Calculated properties

Task: estimate the r2SCAN+rVV10 result for an N atom (in C6H18HfN3; bonded to 2 C and Hf; one of 2 alike) of the adsorbed product of the step Hf(NMe2)4 → Hf(NMe2)3* + NMe2* on Ru(0001), with a quarter layer of O in hcp hollows (2×2) (coverage 0.99 per nm²) (remark: the product may have lower forms).
Answer: N-C bond distance 1.45 Å, N-Hf bond distance 2.06 Å and vertical offset Δz from the highest non-H atom of the pre-adsorption surface 3.0 Å

Q: What does r2SCAN+rVV10 give for an N atom (in C6H18N3Zr; bonded to 2 C and Zr; one of 3 alike) of the adsorbed product of the step O-H* + Zr(NMe2)4 → O-Zr(NMe2)3* + HNMe2 on hydroxylated α-Al2O3(0001), with 15.3 bridging OH per nm² (coverage 0.73 per nm²) (remark: the product may have lower forms)?
A: The N-C bond distance is 1.44 Å, the N-Zr bond distance is 2.09 Å and the vertical offset Δz from the highest non-H atom of the pre-adsorption surface is 2.9 Å.

Q: What does r2SCAN+rVV10 give for an N atom (in C12H29N3Ta; bonded to C and Ta) of reacted Ta(NtBu)(NEt2)3 (split into C12H29N3Ta (on Si and Ti) and C4H10N (on Si and Ti)) on bare C54-TiSi2(001) (coverage 0.64 per nm²) (remark: the thin slab distorts; the surface is metastable, as it has a lower form; other products may be lower)?
A: The N-C bond distance is 1.43 Å, the N-Ta bond distance is 1.80 Å and the vertical offset Δz from the highest non-H atom of the pre-adsorption surface is 3.2 Å.

Task: estimate the r2SCAN+rVV10 result for an N atom (in C6H18N3Si; bonded to 2 C and Si; one of 2 alike) of the adsorbed product of the step O-H* + SiH(NMe2)3 → O-Si(NMe2)3* + H2 on (101) surface of α-cristobalite SiO₂ with a single-silanol density of 4.9 nm⁻² (adsorbed at a surface density of 0.61 × 10¹⁴ per cm²) (remark: the product may have lower forms).
Answer: N-C bond distance 1.45 Å, N-Si bond distance 1.70 Å and vertical offset Δz from the highest non-H atom of the pre-adsorption surface 2.5 Å

Task: estimate the HSE06 at r2SCAN's lattice result for interstitial N next to interstitial N in 4H-SiC in P63mc (4H polytype, charge 0, C1 symmetry).
Answer: minimum N-C bond distance at the defect site 1.428 Å and 2nd shortest N–C bond length at the defect 1.452 Å

Task: estimate the r2SCAN+rVV10 result for an N atom (in C6H18N3Sn; bonded to 2 C and Sn) of the adsorbed product of the step O-H* + Sn(NMe2)4 → O-Sn(NMe2)3* + HNMe2 on (0001) face of wurtzite-structure ZnO after hydroxylation, carrying 5.6 OH bridges per nm² (adsorbed at a surface density of 0.92 × 10¹⁴ per cm²) (remark: the slab has an unscreened polarization field; the product may have lower forms).
Answer: N-C bond distance 1.44 Å, N-Sn bond distance 2.03 Å and vertical offset Δz from the highest non-H atom of the pre-adsorption surface 3.3 Å

Q: What does r2SCAN+rVV10 give for an N atom (bonded to 2 C and Hf, and to Si of the surface) of intact adsorbed Hf(NMe2)4 on a-Si₃N₄ with 4.3 NH₂ sites and 4.3 NH sites per nm² of surface (adsorbed at a surface density of 0.86 × 10¹⁴ per cm²) (remark: one small patch, and a learned potential made the glass; the surface is metastable, as it has a lower form; a bond of the surface opens)?
A: The N-C bond distance is 1.48 Å, the N-Hf bond distance is 2.36 Å, the r(N_ads–Si_surf) is 1.83 Å and the vertical offset Δz from the highest non-H atom of the pre-adsorption surface is 0.4 Å.

Task: estimate the r2SCAN+rVV10 result for an N atom (in C2H6N; bonded to 2 C, and to 2 W of the surface) of the adsorbed product of the step Hf(NMe2)4 → Hf(NMe2)3* + NMe2* on bare W(110) (coverage 0.88 per nm²) (remark: the product may have lower forms).
Answer: N-C bond distance 1.47 Å, smallest r(N–W) to a substrate atom 2.18 Å, length of the longest bond from nitrogen to surface tungsten 2.28 Å and vertical offset Δz from the highest non-H atom of the pre-adsorption surface 1.9 Å

Q: What does r2SCAN+rVV10 give for an N atom (in C6H18N3Si; bonded to 2 C and Si; one of 2 alike) of reacted SiH(NMe2)3 (split into C6H18N3Si (on O and Zn) and H (on Ga)) on clean amorphous InGaZnO₄ (adsorbed at a surface density of 0.86 × 10¹⁴ per cm²) (remark: one small patch, and a learned potential made the glass; other products may be lower)?
A: The N-C bond distance is 1.45 Å, the N-Si bond distance is 1.71 Å and the vertical offset Δz from the highest non-H atom of the pre-adsorption surface is 2.7 Å.

Task: estimate the r2SCAN+rVV10 result for an N atom (in C6H18N3Si; bonded to 2 C and Si) of reacted SiH(NMe2)3 (split into C6H18N3Si (on Ir) and H (on Ir)) on bare Ir(111) (coverage 0.98 per nm²) (remark: other products may be lower).
Answer: N-C bond distance 1.45 Å, N-Si bond distance 1.73 Å and vertical offset Δz from the highest non-H atom of the pre-adsorption surface 3.7 Å

Q: What does r2SCAN+rVV10 give for an N atom (bonded to 2 C and Si, and to Mo of the surface) of intact adsorbed SiMe3(NMe2) on clean Mo(110) (adsorbed at a surface density of 0.89 × 10¹⁴ per cm²) (remark: at best metastable, as a reacted form is lower)?
A: The N-C bond distance is 1.48 Å, the N-Si bond distance is 1.82 Å, the r(N_ads–Mo_surf) is 2.43 Å and the vertical offset Δz from the highest non-H atom of the pre-adsorption surface is 2.5 Å.